orthorhombic WOF3 [Cmcm, orthorhombic]; r2SCAN+rVV10; density of states within about 0.4 eV of the Fermi level 0.551 states/eV per atom
monoclinic Ba2SrPd6Sn3 [C2/m, monoclinic]; MS1; density of states within about 0.4 eV of the Fermi level 0.515 states/eV per atom
monoclinic Co3IrGe4 [Pm, monoclinic]; LDA; density of states within about 0.4 eV of the Fermi level 0.721 states/eV per atom
cubic Ti6IrSb [Pm-3, cubic]; LDA; density of states within about 0.4 eV of the Fermi level 1.205 states/eV per atom; highest zone-centre vibration of the computed cell 315.4 cm⁻¹